InN (space group F-43m) by DFT-PBEsol => calculated Vickers hardness (empirical relation) 7.710 GPa, polycrystalline longitudinal sound velocity 5.447 km/s, polycrystalline transverse sound velocity 2.746 km/s, elastic Debye temperature θ$_{D}$ 365.4 K; vs experimental value: InN (P63mc): Vickers hardness = 11.2 GPa, Debye temperature = 660 K (298 K)
GaSb by DFT-PBEsol => calculated Vickers hardness (empirical relation) 4.649 GPa, polycrystalline longitudinal sound velocity 4.084 km/s, polycrystalline transverse sound velocity 2.351 km/s, elastic Debye temperature θ$_{D}$ 254.3 K; vs experimental value: microindentation hardness = 4.48 GPa, longitudinal speed of sound = 4.3 km/s, transverse speed of sound = 2.52 km/s, Debye temperature = 265.5 K (sphalerite, from elastic constants, from elastic moduli, at 0 K)
diamond cubic Sn by GFN1-xTB (tight binding) => calculated Vickers hardness (empirical relation) 2.578 GPa, polycrystalline longitudinal sound velocity 3.775 km/s, polycrystalline transverse sound velocity 1.727 km/s, elastic Debye temperature θ$_{D}$ 178.1 K; vs experimental value: Debye temperature = 210 K (gray, calorimetric, low-temperature limit); Sn (I41/amd): longitudinal speed of sound = 3.32 km/s (298 K), transverse speed of sound = 1.67 km/s (298 K); Sn (body-centred tetragonal, I41/amd): Knoop hardness = 7 kgf/mm², or 0.069 GPa
GaP by MACE-MPA-0+D3(BJ) (machine-learned potential) => calculated Vickers hardness (empirical relation) 5.956 GPa, polycrystalline longitudinal sound velocity 5.724 km/s, polycrystalline transverse sound velocity 3.088 km/s, elastic Debye temperature θ$_{D}$ 376.7 K; vs experimental value: Knoop hardness = 945 kgf/mm² (zincblende), longitudinal speed of sound = 6.32 km/s (298 K), transverse speed of sound = 3.75 km/s, Debye temperature = 460 K (zincblende, 0 K)
InSb by DFT-PBE => calculated Vickers hardness (empirical relation) 2.972 GPa, polycrystalline longitudinal sound velocity 3.449 km/s, polycrystalline transverse sound velocity 1.924 km/s, elastic Debye temperature θ$_{D}$ 191.5 K; vs experimental value: Knoop hardness = 223 kgf/mm² (zincblende, 300 K), longitudinal speed of sound = 3.7 km/s, transverse speed of sound = 1.91 km/s (293 K), Debye temperature = 200 K (zincblende, from elastic constants)